First-principles data

Compound & Space group & System & Functional & Remark & Result \\
\hline
RhSi & Pnma, no. 62 & vacancy-mediated indium diffusion, substitutional on the Si site, paired with a Si vacancy, b < a < c setting & PBEsol on r2SCAN geometries & not checked against measurements; activation energies built on it missed their lab check & activation energy for migration in the [010] direction 1.31 eV; upper limit on the migration energy for diffusion in all three dimensions 2.57 eV; energy of the highest solute–vacancy exchange transition state above the lowest-energy solute–vacancy pair 0.65 eV \\
clean rutile TiO2(110) surface & - & surface O atom (bonded to 2 Ti, and to Al of the adsorbate; level with the adsorbate-free surface's top heavy atom; one of 2 alike) beside the adsorbed product of the step AlMe3 → AlMe2* + Me*, surface coverage 0.87 nm⁻² & HSE06 ΔSCF on r2SCAN+rVV10 geometries & its lab check passed, but had no case like this; the product may have lower forms & binding energy Eb of the oxygen 1s level with respect to the vacuum level of the surface without adsorbates (calibrated to one measured line) 535.90 eV; O 1s binding energy shift relative to the substrate peak -0.24 eV \\
α-cristobalite SiO2(101) slab with single (Q3) silanols at a coverage of 4.9 nm⁻² & - & C atom (in a molecule with no bond to the surface; bonded to H, 2 C and Ir; one of 8 alike) of intact adsorbed (1,3-cyclohexadiene)(methylcyclopentadienyl)iridium, surface coverage 0.61 nm⁻² & r2SCAN ΔSCF on r2SCAN+rVV10 geometries & its lab check passed, but had no case like this & binding energy Eb of the carbon 1s level with respect to the vacuum level of the surface without adsorbates (calibrated to one measured line) 289.92 eV \\
SiBrI2 adsorbed on Sc/Si-terminated ScSi(010) (axes c < a < b) & - & - & r2SCAN+rVV10//rev-vdW-DF2 & the same calculation in rev-vdW-DF2 missed its lab check; some starts fell apart, so it may be short-lived & reaction energy of formation from gaseous HBr, SiH4, HI and H2 -5.09 eV \\
amorphous oxide with a metal composition of In:Ga:Zn = 2:1:1 & - & In atom (bonded to 5 O; 3.21 Å from the defect) at an O vacancy holding one H (charge -1; as H on metal; the missing O was bonded to 1 In, 2 Ga and 1 Zn; nearest metals Ga at 1.6 Å, Ga at 1.6 Å, Zn at 2.1 Å, In at 2.1 Å and In at 3.7 Å) & HSE06 on r2SCAN geometries & such values missed their lab check, which had only other elements; a learned potential made the glass; it may ionize in a larger cell; metals trap two of the electrons, and in HSE06 such forms are almost never as stable as charge +1 & ¹¹⁵In nuclear quadrupole coupling constant (C_Q) -140 MHz \\
bare tetragonal SrTiO3(001), TiO2-ended & - & ordered monolayer of the carboxylic acid C11H5F17O2 (R-COOH → RCOO* + H*, R = 1H,1H,2H,2H-perfluorodecyl, H* on a surface anion), 2.2 molecules per nm², 2 per cell & r2SCAN+rVV10 on rev-vdW-DF2 geometries & not checked against measurements & energy change per molecule on reaction of the gas with the uncoated surface (negative if energy is released) -3.12 eV \\
intermediate of the gas-phase ligand exchange Al(C2H5)2(CH3) + Al(CH3)3 → Al(C2H5)(CH3)2 + Al(C2H5)(CH3)2 & - & singlet state, old and new bonds both present & ωB97X-D3(BJ) & - & Al-C distance (shorter bond that the reaction breaks) 2.13 Å; Al-C Mayer bond order (shorter bond that the reaction breaks) 0.57; Al-C distance (longer bond that the reaction breaks) 2.14 Å; Al-C Mayer bond order (longer bond that the reaction breaks) 0.56; r(Al–C) for the shorter of the bonds formed in the reaction 2.13 angstrom; bond order from Mayer analysis of the shorter Al–C bond formed on going from reactants to products 0.62 \\
interstitial O near the interface of HfO2/SiO2 on Si(001) (model 2) & - & 3.2 Å into the amorphous HfO2 from interface 3, the second interface of SiO2 with HfO2, bonded to 1 Hf + 1 Si at charge -2 & HSE06 & one site in one model; shallow levels aren't counted; includes a wider rearrangement of the stack; the defect moves or rebonds away from this site & stable defect charge state q from VBM to CBM of Si -2 e \\
gaseous WCl3 & - & name: tungsten trichloride & G0W0@ωB97X-D3(BJ)//ωB97X-D3(BJ) & not checked against measurements & binding energy of occupied level 7 counted down from the HOMO, degenerate levels counted once 13.9 eV; binding energy of occupied level 8 counted down from the HOMO, degenerate levels counted once 14.5 eV; binding energy of occupied level 9 counted down from the HOMO, degenerate levels counted once 25.1 eV; binding energy of occupied level 10 counted down from the HOMO, degenerate levels counted once 25.4 eV \\
zinc-blende InP & F-43m & Mg on In's site next to interstitial H, charge 0, C3v symmetry, local vibrational mode: the 4th highest of 8, mostly of atoms other than the defect's H and Mg & r2SCAN & the cell may be too small; may lie within the host's longitudinal optical band & harm. freq. 346 1/cm \\
the reaction HCOOH* → CHOH* + O* on Ru(0001) precovered with 1.3 chd per nm² & - & 1.59 nm² cell, chd: 1,3-cyclohexadiene & r2SCAN+rVV10//rev-vdW-DF2 & the same calculation in rev-vdW-DF2 missed its lab check on clean surfaces' barriers; the search may have missed a lower arrangement of the layer; the clean surface's cell may differ in width & change in transition-state energy from the clean surface, with both energies relative to the gas 0.20 eV \\
amorphous InGaZnO4 of low density (5.53 g/cm³) & - & O atom (neighbours Ga at 1.76 Å (which has 4 O), Ga at 1.79 Å (4 O)), defect-free, quenched sample 5, 1 eV broadening, energy scale calibrated to ZnO's measured peak & r2SCAN with a full core hole & not checked against measurements; a learned potential made the glass & σ_peak (O K-edge absorption, 1st of 2 peaks) 1.06 Mb; X-ray absorption cross-section σ at the 2nd of 2 O K-edge peaks 0.40 Mb \\